Calculated properties

formula, space group, theory, result
Rb2MoBr2F4, I4/mmm, r2SCAN + SOC, magnetic anisotropy constant -2.01 MJ/m³; magnetic anisotropy energy -2.9 meV per magnetic atom
monoclinic MnS6Ti2, "C2/m, #12", r2SCAN + SOC, magnetic anisotropy constant 0.019 MJ/m³; magnetic anisotropy energy 0.021 meV per magnetic atom
triclinic C4H12F3FeN2O4S, "P-1, #2", r2SCAN + SOC, magnetic anisotropy constant 0.039 MJ/m³; magnetic anisotropy energy 0.055 meV per magnetic atom
tetragonal CeCo9Si4, "I4/mcm, #140", r2SCAN + SOC, magnetic anisotropy constant 0.16 MJ/m³; magnetic anisotropy energy 0.019 meV per magnetic atom; magnetic anisotropy field 0.54 T; magnetic hardness parameter 0.60; bound on the energy product 111 kJ/m³